Q: What does MS1 give for Al7AgPt5Ru2 (Cm)?
A: The N(E) within ~0.4 eV of EF is 0.518 states/eV per atom.

Task: estimate the HSE06 result for Mg2Au (Pnma).
Answer: N(E) within ~0.4 eV of EF 0.288 states/eV per atom

Task: estimate the r2SCAN+D3(BJ) result for substitutional S on the Te site (S_{Te}) in Pt2TaSe5Te (Cm) (on 1 of 6 sublattice sites) (remark: doubtful: the cells may differ in a second way, such as a distortion that only some of them made, so their differences needn't come from the stated change).
Answer: N(E) within ~0.4 eV of EF 0.199 states/eV per atom

Q: What does r2SCAN+SOC give for substitutional La on the Sc site (La_{Sc}) (14-fold site) in Sc3CAs (Cmcm) (doped with 8.33% lanthanum)?
A: The N(E) within ~0.4 eV of EF is 0.733 states/eV per atom.

Q: What does HSE06 give for a neutral In vacancy in MgSc2Au4In (R-3m) (32-atom cell)?
A: The N(E) within ~0.4 eV of EF is 0.408 states/eV per atom.

Task: estimate the HISS result for substitutional Cu on the Au site (Cu_{Au}) (5-fold site) in Sn4Au3Sr2Ge (C222) (on 1 of 9 sublattice sites).
Answer: N(E) within ~0.4 eV of EF 0.275 states/eV per atom

Task: estimate the r2SCAN+D3(BJ)-ATM result for P substituting for S (site 3 of 6) in TiSn3S6Te2 (P3m1) (1 in 24).
Answer: N(E) within ~0.4 eV of EF 0.194 states/eV per atom

Q: What does HSEsol give for substitutional In on the Zn site (In_{Zn}) in ZnRh3La2P4 (P-4m2) (on 1 of 4 sublattice sites)?
A: The N(E) within ~0.4 eV of EF is 0.248 states/eV per atom.

Q: What does LDA give for a neutral Cu-on-Zr antisite (Cu_{Zr}) in Cu4AuZr (F-43m) (supercell of 24 atoms)?
A: The N(E) within ~0.4 eV of EF is 0.457 states/eV per atom.

Q: What does HSE12s give for SrLaRu2Si2 (P4mm)?
A: The N(E) within ~0.4 eV of EF is 0.509 states/eV per atom.

Q: What does BEEF-vdW give for CoAl13Nb12 (P1) (intermediate pair configuration)?
A: The N(E) within ~0.4 eV of EF is 0.585 states/eV per atom.

Q: What does r2SCAN+D3(BJ) give for substitutional Sb on the W site (Sb_{W}) (site 1 of 3) in VW3S7Te (P3m1) (on 1 of 12 sublattice sites)?
A: The N(E) within ~0.4 eV of EF is 0.181 states/eV per atom, the spin polarisation near the Fermi level is -15.86 %, the total magnetic moment per cell is 4.469 μB and the largest atomic spin magnetic moment is 1.041 μB.